DFT results

Fe₂Co₃Ni in C2/m | rVV10 (remark: doubtful: it includes the strain energy of another functional's geometry) | formation enthalpy 0.0 eV atom⁻¹
BiGaO₃ in R3c | PBEsol | formation enthalpy -1.6 eV atom⁻¹
Ta4Mo5 in P-3m1 | TM (remark: doubtful: it includes the strain energy of another functional's geometry) | formation enthalpy -0.2 eV atom⁻¹
ordered MgS₀.₅Se₀.₅ in I4̄2d | PBEsol | formation enthalpy -1.3 eV atom⁻¹